When B$_4$SnTi$_3$ (P$\bar{6}$m2) is calculated with DFT (r2SCAN), the shear modulus is 160 GPa and the Young's modulus is 375 GPa.

We ran DFT (r2SCAN) on P$_2$PtSi$_3$ (P1) and found that its net magnetic moment is 0.0 μB/atom.

We ran DFT (r2SCAN) on AcHfLiO$_4$ (P4/nmm) and found that its formation energy is -3.4 eV/atom.

We ran DFT (r2SCAN) on NaZnBi (P63/mmc) and found that its net magnetic moment is 0.0 μB/atom.

We ran DFT-PBE on CrN$_2$V (P$\bar{6}$m2) and found that its bulk modulus is 343 GPa.

We ran DD-r2SCANH with spin-orbit coupling on CuLi$_5$O$_4$ (C2/m) and found that its calculated band gap is 3.7 eV.

We ran DFT (r2SCAN) on Ca2BN2(N3) (C2/m) and found that its calculated least direct gap is 2.99 eV.

We ran HSE06+D3 on Li2PbO2 (Imm2) and found that its calculated least direct gap is 3.09 eV, its density is 7.42 g/cm³ and its energy above competing phases is 107 meV/atom.

We ran hybrid DFT (HSE06) on As$_2$Ca$_2$Mg$_2$O (I4/mmm) and found that its calculated band gap is 1.7 eV.

We ran DFT-PBE on GeTeZr (P4/nmm) and found that its density is 7.32 g/cm³, its energy above competing phases is -41 meV/atom, its cohesive energy is 4.91 eV/atom and its states at Fermi level is 0.21 per eV per atom. Experiment gives it a density of 7.66 g/cm³ (tetragonal, X-ray density).

When Mn5As4 (P63/mcm) is calculated with DFT (r2SCAN), the formation energy is -0.2 eV/atom.

When Ba$_2$CdO$_2$S (P6$_3$mc) is calculated with DFT (r2SCAN), the net magnetic moment is 0.0 μB/atom.